| compound | case | functional | remark | change in adsorption energy from the clean surface (positive if weaker) [eV] |
|---|---|---|---|---|
| NH2 adsorbed on the (211) face of rhodium after preadsorption of 1.7 C5H4CH3 groups per nm² | supercell area of 1.78 nm² | rev-vdW-DF2 | this method missed its lab check on clean surfaces; the layer has a lower arrangement that the search missed; the clean surface's cell may differ in width | 0.07 |